Calculated properties

PBEsol on HSE06 geometries predicts that Cd on Ga's site next to Sc on Ga's site in wurtzite GaN (P63mc) (charge 0, spin 1/2, about Cs symmetry) has a net spin on all the Cd atoms of 0.04 electrons, a net spin on all the Ga atoms of 0.00 electrons, a net spin on all the N atoms of 0.95 electrons and a net spin on all the Sc atoms of 0.01 electrons. PBEsol on HSE06 geometries gives a Cd dopant on a Ga site paired with a Cd dopant on a Ga site in zincblende GaP (net charge -1, spin state S = 1/2, defect symmetry ~C2v) a net spin on all the Cd atoms of 0.07 electrons, a net spin on all the Ga atoms of 0.09 electrons and a net spin on all the P atoms of 0.84 electrons.